When the (11-20) surface of WCo (P-6m2) (5.4 Å film) is calculated with PBEsol, the density of states within about 0.2 eV of the Fermi level is 1.115 states/eV per atom, the spin polarisation near the Fermi level is -9.20 % and the largest spin moment on one atom is 0.736 μB.